Computed values

r²SCAN gives tetragonal Sc2Ni2GeTe [No. 122] a calculated band gap of 0.42 eV.
HSE gives CaB2O4 [Pbcn] a calculated band gap of 7.02 eV.